First-principles data

With r2SCAN, we obtain for ScAuTe2 (R-3m) (remark: without LO-TO splitting) a top zone-centre optical mode of 250 1/cm.
Calculations on KCd2InSe2S2 (Fmm2) with r2SCAN yield a ⟨ε∞⟩ of 5.411 and a direction-averaged n(0) of 2.326.
Calculations on Ir3Al5 (P2/m) (same cell size and shape as Ag3Al5) with r2SCAN yield a mean distance to the closest neighbouring atom of 2.538 angstrom and an average distance from the Ir site to its 12 nearest neighbors of 2.784 angstrom.
With PBEsol, we obtain for Au2ZnGeTe4 (I-42m) a bulk modulus B of 54 GPa.
With PBEsol, we obtain for GaVO4 (I4_1/amd) (same cell size and shape as ScVO4) a lowest q = 0 optical phonon frequency ν_opt (minus sign if imaginary) of -78.51 1/cm, a ⟨ε∞⟩ of 5.505, a direction-averaged n(0) of 2.346 and a double refraction (ne − no) of 0.062.
With PBEsol, we obtain for Sc2AlInO6 (P2_1/c) (remark: without LO-TO splitting) a top zone-centre optical mode of 685 1/cm.
With r2SCAN, we obtain for γ-P3N5 (remark: without LO-TO splitting) a top zone-centre optical mode of 1202 1/cm.
Calculations on Ag2InScO4 (P-3m1) with PBEsol (remark: without LO-TO splitting) yield a top zone-centre optical mode of 659 1/cm.